Relaxed structures from a DFT study of Co on Ga's site at the threading mixed (a+c) dislocation in GaN (P63mc)

They can include metastable forms and reference structures, such as a clean host or a free molecule. Learned potentials proposed many of the starting structures, and made any amorphous part.

The defect in the dipole's cell (CoGa335N336, net moment 2 μB), relaxed in r2SCAN:
672
Lattice="19.2073 -19.3712 2.4399 18.9034 19.3712 -3.2153 0 0 10.3674" pbc="T T T"
N 16.954 11.995 -1.869
N 21.713 9.214 -1.771
N 20.17 11.984 -1.757
N 23.338 11.994 -1.791
N 15.478 14.844 -1.817
N 18.727 14.769 -1.662
Ga 13.677 10.167 -1.554
N 21.921 14.762 -1.638
Ga 28.062 7.433 -1.491
N 17.451 17.572 -1.451
Ga 26.457 10.156 -1.365
N 20.628 17.535 -1.437
Ga 16.894 10.119 -1.276
Ga 15.338 12.949 -1.322
Ga 24.921 7.424 -1.188
Ga 23.303 10.158 -1.175
Ga 24.94 12.912 -1.184
Ga 26.638 4.72 -1.104
Ga 18.55 7.351 -1.138
Ga 21.763 7.388 -1.078
Ga 20.117 10.133 -1.147
Ga 18.573 12.899 -1.131
Ga 21.775 12.906 -1.09
Ga 17.153 15.7 -1.006
Ga 20.343 4.613 -0.905
Ga 23.523 4.647 -0.926
Ga 20.358 15.672 -0.942
Ga 28.596 2.085 -0.774
Ga 25.465 1.91 -0.679
Ga 19.081 18.452 -0.722
Ga 35.324 0.983 -0.646
Ga 32.173 1.303 -0.623
Ga 19.145 1.823 -0.617
Ga 22.306 1.865 -0.622
Ga 30.318 -0.517 -0.495
N 32.538 4.811 -0.434
Ga 21.062 -0.927 -0.289
Ga 24.224 -0.89 -0.313
Ga 27.365 -0.81 -0.329
N 7.075 4.64 -0.284
Ga 34.13 3.8 -0.154
Ga 12.85 0.538 -0.125
N 10.35 4.575 -0.114
N 8.859 7.396 -0.065
Ga 26.215 -3.634 0.026
Ga 9.88 0.841 0.029
Ga 3.563 0.919 0.044
Ga 6.729 0.912 0.035
N 31.308 -4.392 0.116
N 10.522 10.207 0.097
Ga 29.489 -3.553 0.242
N 12.118 7.324 0.218
Ga 16.794 -3.799 0.318
Ga 5.438 3.695 0.258
Ga 8.65 3.664 0.328
N 13.714 4.409 0.402
N 29.672 4.745 0.355
Ga 7.207 6.469 0.45
N 28.006 7.447 0.449
N 13.722 10.181 0.419
Ga 11.924 3.576 0.556
Ga 10.426 6.413 0.637
N 15.33 7.283 0.591
N 26.415 10.174 0.579
N 15.374 12.968 0.646
Ga 31.273 -6.288 0.722
N 12.201 -4.772 0.724
N 16.918 10.123 0.69
Ga 15.398 -6.587 0.831
Co 31.275 4.038 0.774
N 26.63 4.688 0.838
N 18.569 7.33 0.826
N 24.906 7.413 0.759
N 20.118 10.134 0.811
N 23.283 10.164 0.776
N 18.573 12.916 0.83
N 24.897 12.942 0.765
N 10.642 -7.439 0.885
N 17.134 4.505 0.932
Ga 29.641 6.588 0.906
N 21.767 7.373 0.876
Ga 12.081 9.206 0.864
N 21.751 12.926 0.864
N 33.48 -1.652 0.992
N 23.54 4.621 1.026
Ga 13.672 6.289 1.016
N 17.132 15.726 0.955
N 20.324 15.703 1.015
N 20.372 4.581 1.055
Ga 28.028 9.262 1.066
Ga 13.693 12.057 1.069
N 7.552 -7.393 1.239
Ga 13.845 -4.064 1.184
Ga 33.127 -3.532 1.239
N 28.631 1.993 1.171
Ga 15.276 9.175 1.188
N 19.041 18.493 1.232
Ga 12.275 -6.584 1.333
N 9.224 -4.667 1.266
N 35.352 1.032 1.314
N 32.229 1.351 1.32
N 19.173 1.779 1.343
N 22.337 1.833 1.335
N 25.497 1.873 1.28
Ga 26.518 6.53 1.335
Ga 24.884 9.247 1.349
Ga 16.933 11.982 1.348
N 30.292 -0.528 1.432
N 16.015 1.634 1.357
Ga 28.219 3.817 1.445
Ga 16.954 6.401 1.407
Ga 18.511 9.2 1.405
Ga 23.341 11.991 1.442
Ga 15.448 14.799 1.395
Ga 10.696 -9.241 1.504
N 6.159 -4.61 1.494
Ga 23.38 6.479 1.53
Ga 21.72 9.225 1.459
Ga 20.157 11.977 1.468
N 11.201 -1.985 1.563
N 24.248 -0.926 1.641
N 27.376 -0.859 1.621
Ga 15.616 3.506 1.595
Ga 20.195 6.451 1.554
Ga 18.702 14.745 1.559
Ga 21.902 14.746 1.591
N 8.056 -1.851 1.681
N 14.766 -1.365 1.706
N 17.908 -1.059 1.726
N 21.087 -0.966 1.668
Ga 35.139 -0.853 1.731
Ga 25.155 3.733 1.698
Ga 9.164 -6.505 1.78
Ga 10.829 -3.823 1.848
N 4.894 -1.833 1.755
N 12.833 0.568 1.805
Ga 18.818 3.652 1.751
Ga 22.008 3.698 1.778
N 34.105 3.877 1.789
Ga 17.427 17.535 1.773
Ga 20.599 17.512 1.79
N 23.036 -3.713 1.948
Ga 32.111 -0.572 1.873
N 19.877 -3.751 2.022
N 26.244 -3.677 1.988
N 3.59 0.942 1.999
N 6.754 0.939 1.99
N 9.895 0.882 1.981
Ga 27.15 1.024 2.002
Ga 30.348 1.484 2.009
N 23.063 -14.726 2.117
Ga 7.765 -3.709 2.132
Ga 17.674 0.828 2.109
Ga 20.81 0.909 2.085
Ga 23.972 0.949 2.056
Ga 33.848 2.016 2.106
N 19.89 -14.721 2.181
N 24.825 -11.969 2.248
N 21.624 -6.488 2.188
N 24.817 -6.461 2.172
N 29.514 -3.561 2.19
N 5.464 3.719 2.216
N 21.626 -11.981 2.263
N 23.268 -9.226 2.258
N 26.486 -9.198 2.318
N 28.058 -6.399 2.323
N 16.773 -3.881 2.255
Ga 4.629 -3.693 2.251
Ga 14.655 0.576 2.252
N 8.682 3.699 2.291
N 16.767 -14.654 2.366
N 18.469 -11.967 2.421
N 20.091 -9.247 2.355
N 18.474 -6.537 2.371
Ga 19.559 -1.885 2.443
Ga 22.721 -1.841 2.389
Ga 25.884 -1.795 2.385
Ga 29.054 -1.665 2.356
Ga 12.88 -1.403 2.406
Ga 9.704 -1.004 2.383
Ga 6.518 -0.931 2.447
N 7.23 6.488 2.41
Ga 19.6 -18.45 2.513
Ga 16.395 -2.035 2.534
Ga 3.344 -0.924 2.483
N 11.957 3.596 2.514
N 30.949 3.783 2.501
N 16.935 -9.253 2.613
N 10.462 6.431 2.604
Ga 21.467 -15.684 2.715
N 15.326 -11.927 2.737
N 31.34 -6.292 2.7
Ga 21.494 -4.623 2.691
Ga 24.671 -4.586 2.669
Ga 11.562 1.699 2.713
Ga 2.04 1.847 2.724
Ga 5.209 1.85 2.706
Ga 8.383 1.817 2.722
Ga 18.321 -15.674 2.822
Ga 23.218 -12.908 2.847
Ga 23.238 -7.372 2.843
N 15.339 -6.556 2.769
Ga 27.931 -4.496 2.797
Ga 32.621 4.714 2.808
N 29.54 6.551 2.843
N 12.116 9.198 2.837
Ga 20.056 -12.919 2.931
Ga 21.694 -10.155 2.933
Ga 24.873 -10.126 2.908
Ga 20.088 -7.41 2.948
Ga 26.443 -7.327 2.899
Ga 18.39 -4.683 2.858
Ga 7.095 4.614 2.937
Ga 28.083 -10.113 3.034
N 13.785 -9.232 3.008
N 13.726 -3.778 3.001
N 13.735 6.299 2.995
N 27.969 9.244 3.01
N 13.716 12.068 3.043
Ga 18.549 -10.162 3.111
Ga 29.678 -7.272 3.137
Ga 10.357 4.532 3.098
Ga 16.926 -12.881 3.158
N 12.2 -11.88 3.202
Ga 16.968 -7.438 3.232
N 33.115 -3.532 3.193
Ga 8.848 7.38 3.151
N 15.307 9.172 3.16
N 12.212 -6.525 3.273
Ga 15.318 -4.718 3.328
N 26.451 6.488 3.281
N 24.852 9.232 3.296
Ga 10.488 10.195 3.308
N 16.954 11.995 3.315
Ga 15.41 -10.141 3.439
N 10.635 -9.204 3.445
Ga 31.357 -4.423 3.351
N 28.082 3.739 3.377
N 16.98 6.38 3.373
Ga 12.079 7.3 3.428
N 18.525 9.195 3.367
N 21.712 9.214 3.413
N 20.17 11.984 3.426
N 23.337 11.994 3.392
N 15.479 14.843 3.367
N 15.542 3.521 3.53
N 20.182 6.427 3.512
N 23.341 6.447 3.481
N 18.727 14.768 3.521
N 21.921 14.762 3.545
Ga 13.816 -12.816 3.573
N 25.07 3.679 3.645
Ga 13.758 4.42 3.641
Ga 29.652 4.779 3.562
Ga 13.677 10.167 3.63
Ga 13.839 -7.44 3.668
N 9.103 -6.463 3.723
N 35.105 -0.814 3.683
N 18.771 3.621 3.709
N 21.95 3.655 3.732
Ga 28.041 7.458 3.7
N 20.628 17.535 3.747
N 17.451 17.571 3.732
N 10.734 -3.738 3.784
N 32.079 -0.566 3.808
Ga 15.296 7.291 3.802
Ga 26.451 10.164 3.819
Ga 12.268 -10.1 3.87
Ga 16.893 10.119 3.907
Ga 15.338 12.948 3.862
Ga 12.349 -4.725 3.97
N 20.756 0.86 4.039
N 23.91 0.895 4.012
N 27.089 0.972 3.962
N 30.294 1.376 3.96
Ga 18.549 7.351 4.046
Ga 24.914 7.426 3.995
Ga 20.115 10.133 4.037
Ga 23.3 10.159 4.009
Ga 24.938 12.915 4
Ga 10.707 -7.414 4.129
N 7.699 -3.66 4.078
N 17.625 0.788 4.058
N 33.839 2.092 4.052
Ga 17.087 4.556 4.145
Ga 26.611 4.718 4.088
Ga 21.76 7.388 4.105
Ga 18.573 12.899 4.053
Ga 21.774 12.907 4.094
N 4.579 -3.655 4.203
Ga 33.461 -1.727 4.209
N 14.618 0.549 4.185
Ga 17.153 15.699 4.178
Ga 20.358 15.672 4.242
N 22.669 -1.893 4.344
N 25.835 -1.85 4.34
N 28.976 -1.754 4.31
N 12.826 -1.327 4.342
N 9.645 -0.952 4.343
Ga 20.339 4.613 4.278
Ga 23.511 4.647 4.259
N 19.508 -1.939 4.398
N 3.295 -0.884 4.437
N 6.461 -0.885 4.403
Ga 28.589 2.092 4.41
N 19.625 -18.419 4.47
Ga 7.579 -7.391 4.478
Ga 9.253 -4.69 4.509
N 16.392 -2.113 4.485
Ga 35.334 0.975 4.541
Ga 25.462 1.91 4.505
Ga 19.081 18.452 4.462
N 21.445 -4.664 4.643
N 24.644 -4.62 4.629
Ga 32.208 1.257 4.558
Ga 15.99 1.711 4.579
Ga 19.145 1.823 4.567
Ga 22.305 1.865 4.562
N 21.484 -15.66 4.669
Ga 6.152 -4.625 4.729
Ga 30.314 -0.505 4.691
N 11.5 1.782 4.671
N 1.994 1.887 4.678
N 5.166 1.89 4.661
N 8.343 1.865 4.678
N 18.325 -15.639 4.772
N 23.228 -12.892 4.801
N 23.219 -7.388 4.798
N 18.315 -4.739 4.803
N 27.921 -4.546 4.767
Ga 11.149 -2.071 4.796
N 32.537 4.766 4.751
N 20.05 -12.902 4.881
N 21.681 -10.151 4.884
N 24.879 -10.123 4.866
N 20.045 -7.429 4.896
N 26.447 -7.343 4.863
Ga 8.025 -1.883 4.907
Ga 14.737 -1.283 4.943
Ga 17.887 -0.997 4.948
Ga 21.062 -0.928 4.895
Ga 24.223 -0.891 4.87
Ga 27.363 -0.812 4.855
N 7.076 4.64 4.899
N 28.108 -10.113 5
Ga 4.865 -1.855 4.983
Ga 34.156 3.787 5.023
N 16.901 -12.857 5.101
N 18.515 -10.161 5.056
N 29.714 -7.289 5.11
Ga 12.85 0.538 5.058
N 10.35 4.575 5.069
N 8.859 7.396 5.118
Ga 18.088 -17.505 5.229
N 16.901 -7.467 5.174
Ga 23.012 -3.68 5.175
Ga 26.215 -3.634 5.211
Ga 9.88 0.841 5.213
Ga 3.564 0.918 5.228
Ga 6.729 0.911 5.219
Ga 23.098 -14.752 5.345
N 15.202 -4.809 5.265
N 31.308 -4.392 5.298
Ga 19.864 -3.711 5.255
N 10.522 10.208 5.28
Ga 19.941 -14.756 5.414
N 15.355 -10.153 5.381
Ga 21.623 -6.463 5.421
Ga 24.801 -6.433 5.398
Ga 29.491 -3.553 5.426
Ga 5.439 3.695 5.441
N 12.118 7.325 5.402
N 13.753 -12.818 5.522
Ga 21.655 -11.992 5.496
Ga 24.835 -11.978 5.474
Ga 23.274 -9.217 5.488
Ga 26.473 -9.192 5.54
Ga 28.023 -6.378 5.542
Ga 16.794 -3.798 5.501
Ga 8.651 3.664 5.512
N 29.55 4.804 5.486
Ga 16.835 -14.703 5.601
Ga 20.118 -9.239 5.591
N 13.765 -7.474 5.608
Ga 18.496 -6.509 5.611
N 13.714 4.409 5.586
Ga 7.208 6.469 5.634
N 27.99 7.468 5.642
N 13.721 10.181 5.603
Ga 18.52 -11.987 5.659
Ga 11.924 3.576 5.74
N 12.199 -10.125 5.811
Ga 10.426 6.413 5.821
N 15.329 7.283 5.775
N 26.409 10.181 5.764
N 15.374 12.969 5.83
Ga 16.983 -9.265 5.854
Ga 31.273 -6.288 5.906
N 12.202 -4.769 5.908
Ga 31.189 4.057 5.88
N 24.896 7.417 5.941
N 16.917 10.123 5.873
N 24.895 12.945 5.949
Ga 15.396 -11.966 5.979
Ga 15.398 -6.584 6.014
N 26.603 4.689 6.031
N 18.568 7.331 6.01
Ga 12.081 9.206 6.048
N 20.117 10.135 5.994
N 23.281 10.166 5.959
N 18.573 12.917 6.013
N 21.75 12.927 6.048
N 10.64 -7.432 6.069
N 17.133 4.504 6.116
Ga 29.615 6.604 6.103
N 21.764 7.374 6.06
N 17.132 15.728 6.139
N 33.481 -1.655 6.172
N 20.368 4.581 6.239
N 23.529 4.622 6.211
Ga 13.672 6.289 6.2
N 20.323 15.704 6.198
Ga 13.844 -9.264 6.252
Ga 28.022 9.275 6.257
Ga 13.693 12.057 6.252
Ga 12.267 -11.916 6.448
N 7.55 -7.388 6.421
N 9.223 -4.664 6.45
Ga 13.845 -4.061 6.368
Ga 33.129 -3.534 6.424
N 28.642 2.019 6.361
Ga 15.276 9.175 6.372
N 19.041 18.494 6.416
Ga 12.275 -6.581 6.517
N 35.352 1.029 6.499
N 32.235 1.333 6.492
N 16.015 1.634 6.54
N 19.172 1.779 6.526
N 22.337 1.833 6.519
N 25.497 1.874 6.463
Ga 26.505 6.535 6.519
Ga 24.88 9.25 6.533
Ga 16.932 11.982 6.531
N 30.294 -0.534 6.614
Ga 28.208 3.849 6.638
Ga 16.953 6.401 6.59
Ga 18.51 9.2 6.589
Ga 21.718 9.226 6.643
Ga 23.34 11.992 6.626
Ga 15.448 14.801 6.579
Ga 10.69 -9.233 6.687
N 6.158 -4.608 6.678
N 11.201 -1.984 6.746
Ga 20.192 6.451 6.738
Ga 23.375 6.48 6.715
Ga 20.157 11.977 6.652
Ga 18.701 14.746 6.743
N 24.248 -0.926 6.825
N 27.378 -0.855 6.805
Ga 15.615 3.506 6.778
Ga 21.901 14.747 6.774
N 4.894 -1.833 6.939
N 8.056 -1.849 6.865
N 14.765 -1.366 6.89
N 17.907 -1.059 6.91
N 21.086 -0.967 6.852
Ga 35.139 -0.854 6.915
Ga 18.816 3.651 6.935
Ga 25.142 3.732 6.883
Ga 9.162 -6.502 6.964
Ga 10.829 -3.822 7.032
N 12.834 0.569 6.988
Ga 22.002 3.697 6.963
N 34.142 3.869 6.954
Ga 17.427 17.537 6.957
Ga 20.599 17.513 6.973
N 23.036 -3.713 7.132
Ga 32.113 -0.582 7.063
N 18.042 -17.457 7.182
N 19.876 -3.752 7.206
N 26.244 -3.675 7.172
N 3.59 0.942 7.183
N 6.754 0.939 7.173
N 9.896 0.882 7.164
Ga 23.973 0.948 7.24
Ga 27.157 1.031 7.182
Ga 30.357 1.466 7.207
N 23.065 -14.725 7.3
Ga 7.764 -3.708 7.316
Ga 17.674 0.828 7.293
Ga 20.811 0.909 7.269
Ga 33.842 2.018 7.291
N 19.894 -14.721 7.363
N 21.627 -11.981 7.447
N 24.825 -11.969 7.432
N 23.268 -9.226 7.442
N 21.624 -6.488 7.372
N 24.817 -6.46 7.356
N 16.772 -3.883 7.439
Ga 4.628 -3.692 7.434
N 29.514 -3.562 7.373
Ga 14.655 0.576 7.436
N 5.465 3.719 7.399
N 16.775 -14.654 7.542
N 20.091 -9.247 7.538
N 26.486 -9.198 7.502
N 28.058 -6.399 7.507
Ga 29.053 -1.668 7.542
N 8.682 3.699 7.474
N 18.47 -11.968 7.604
N 18.473 -6.539 7.555
Ga 19.559 -1.885 7.627
Ga 22.721 -1.842 7.573
Ga 25.886 -1.792 7.569
Ga 12.879 -1.401 7.59
Ga 9.704 -1.003 7.567
Ga 6.518 -0.931 7.631
N 7.231 6.488 7.594
Ga 19.604 -18.451 7.698
Ga 16.394 -2.036 7.718
Ga 3.344 -0.924 7.666
N 11.957 3.596 7.698
N 31.097 3.723 7.691
N 16.934 -9.256 7.797
N 10.463 6.431 7.788
Ga 21.469 -15.684 7.898
N 15.329 -11.937 7.921
N 31.34 -6.292 7.884
Ga 21.494 -4.624 7.875
Ga 24.672 -4.585 7.853
Ga 11.562 1.699 7.897
Ga 2.041 1.847 7.908
Ga 8.383 1.817 7.905
Ga 5.209 1.85 7.889
Ga 18.328 -15.675 8.004
Ga 23.219 -12.908 8.03
Ga 23.238 -7.372 8.027
N 15.339 -6.559 7.953
Ga 18.39 -4.684 8.042
Ga 27.93 -4.496 7.981
Ga 32.692 4.687 8.023
N 29.567 6.502 8.046
N 12.117 9.198 8.021
Ga 20.058 -12.92 8.115
Ga 21.695 -10.154 8.117
Ga 24.873 -10.126 8.092
Ga 20.088 -7.411 8.132
Ga 26.443 -7.327 8.083
Ga 7.096 4.614 8.121
Ga 28.084 -10.113 8.218
N 13.785 -9.238 8.192
N 13.727 -3.779 8.186
N 13.735 6.299 8.178
N 27.977 9.231 8.197
N 13.717 12.068 8.226
Ga 16.934 -12.886 8.345
Ga 18.55 -10.163 8.294
Ga 29.678 -7.272 8.32
Ga 10.357 4.532 8.282
Ga 8.849 7.38 8.335
N 15.307 9.172 8.344
N 12.196 -11.892 8.388
Ga 16.967 -7.441 8.415
N 33.114 -3.529 8.378
N 12.213 -6.526 8.456
Ga 15.318 -4.721 8.512
Ga 31.359 -4.423 8.536
N 26.457 6.488 8.461
N 24.855 9.231 8.48
Ga 10.488 10.195 8.492
Ga 15.41 -10.145 8.624
N 10.636 -9.205 8.628
N 28.146 3.769 8.587
N 16.981 6.38 8.557
Ga 12.079 7.3 8.611
N 18.526 9.195 8.551
N 15.543 3.521 8.714
Ga 29.797 4.699 8.747
N 20.184 6.427 8.696
N 23.345 6.447 8.665
Ga 13.823 -12.81 8.752
N 25.09 3.682 8.831
Ga 13.759 4.42 8.825
Ga 13.839 -7.444 8.852
N 9.104 -6.463 8.908
N 35.107 -0.811 8.867
N 18.774 3.621 8.893
N 21.957 3.656 8.917
N 10.734 -3.739 8.967
N 32.085 -0.554 8.998
Ga 15.297 7.291 8.986
Ga 12.266 -10.105 9.054
N 27.088 0.977 9.14
N 30.274 1.337 9.138
Ga 12.349 -4.727 9.153
N 17.625 0.789 9.242
N 20.757 0.861 9.222
N 23.911 0.897 9.196
N 33.829 2.1 9.239
Ga 10.708 -7.415 9.313
N 7.699 -3.66 9.262
Ga 17.088 4.556 9.329
N 4.578 -3.654 9.386
Ga 33.462 -1.717 9.397
N 14.618 0.549 9.369
N 22.67 -1.892 9.527
N 25.836 -1.848 9.524
N 28.975 -1.764 9.497
N 12.826 -1.327 9.526
N 9.646 -0.952 9.527
N 19.508 -1.938 9.581
N 3.295 -0.883 9.621
N 6.461 -0.885 9.587
N 19.626 -18.421 9.654
Ga 7.576 -7.387 9.663
Ga 9.253 -4.69 9.693
N 16.392 -2.113 9.669
N 21.445 -4.663 9.827
N 24.644 -4.619 9.813
Ga 15.99 1.711 9.762
N 5.165 1.89 9.844
N 21.489 -15.661 9.852
Ga 6.151 -4.623 9.913
N 11.5 1.782 9.855
N 1.992 1.887 9.861
N 8.343 1.865 9.862
N 18.338 -15.642 9.954
N 23.23 -12.891 9.985
N 24.88 -10.123 10.05
N 23.219 -7.387 9.981
N 26.447 -7.343 10.047
N 18.315 -4.74 9.987
N 27.92 -4.548 9.951
Ga 11.149 -2.071 9.979
N 20.053 -12.902 10.064
N 21.682 -10.151 10.068
N 20.045 -7.429 10.079
Ga 8.025 -1.883 10.091
Ga 14.737 -1.283 10.127
Ga 17.887 -0.997 10.132
N 18.516 -10.161 10.239
N 28.108 -10.113 10.184
Ga 4.865 -1.854 10.167
N 16.908 -12.86 10.287
N 29.714 -7.289 10.294
Ga 18.088 -17.505 10.412
N 16.901 -7.469 10.358
N 15.202 -4.811 10.449
Ga 19.864 -3.711 10.439
Ga 23.012 -3.679 10.359
Ga 23.101 -14.752 10.529
Ga 19.947 -14.756 10.598
N 15.357 -10.157 10.564
Ga 21.624 -6.462 10.604
Ga 24.801 -6.432 10.581
N 13.763 -12.841 10.686
Ga 21.657 -11.992 10.68
Ga 24.836 -11.978 10.657
Ga 23.274 -9.216 10.671
Ga 26.473 -9.192 10.724
Ga 28.022 -6.379 10.725
Ga 16.851 -14.707 10.787
Ga 18.523 -11.987 10.844
Ga 20.118 -9.239 10.775
N 13.765 -7.478 10.792
Ga 18.496 -6.51 10.795
N 12.203 -10.138 10.993
Ga 16.984 -9.266 11.038
Ga 15.397 -11.972 11.162
Ga 13.844 -9.268 11.435
Ga 12.283 -11.934 11.63
N 18.038 -17.455 12.366
